Simulation summary

Q: What does transition-state theory on r²SCAN+rVV10 give for MoCl5 adsorbed on α-cristobalite SiO2(101) with 4.9 NH2 per nm² (1.63 nm² cell) (remark: not checked against measurements; the slab has a lower form; the surface is metastable, as it has a lower form)?
A: The molecular desorption activation energy from the local Arrhenius slope at 250 °C is 1.48 eV, the log10(ν$_{des}$ / s⁻¹) for desorption of the intact molecule at 250 °C is 18.2, the lg(k$_{des}$/s⁻¹), molecular desorption, T = 150 °C is 0.5, the lg(k$_{des}$/s⁻¹), molecular desorption, T = 250 °C is 3.9, the lg(k$_{des}$/s⁻¹), molecular desorption, T = 350 °C is 6.2 and the lg(k$_{des}$/s⁻¹), molecular desorption, T = 450 °C is 7.8.